First-principles data

hydroxylated m-HfO2(001) at a bridging OH coverage of 7.6 nm⁻², surface Hf atom (bonded to 6 O, and to F of the adsorbate; 1.0 Å below the adsorbate-free surface's top heavy atom; Hf-O 2.06 to 2.27 Å, Hf-adsorbate F 1.99 Å; one of 2 alike) beside reacted NF3 (split into NO (with O from the slab, on O) and 3 × F (on Hf)), surface concentration Γ = 0.95 nm⁻² by PBEsol ΔSCF on r2SCAN+rVV10 geometries (remark: its lab check passed, but had no case like this; its calibration, in a metal, may not carry over; other products may be lower; less sure for a transition metal in a compound) -> Hf 4f7/2 core ionization energy (relative to the vacuum level of the surface with no adsorbate, calibrated using one experimental peak) 21.47 eV